DFT results

With r²SCAN, we obtain for Cu substituting for Ti at the Σ13 (510)[001] symmetric tilt grain boundary in rock-salt TiN (Γ = 1/0.91 atoms/nm²) (remark: not checked against measurements; the solute relaxes over 1 Å off that site) a segregation energy at the most stable site, relative to a substitutional site in bulk TiN (negative = favorable segregation) of -0.78 eV.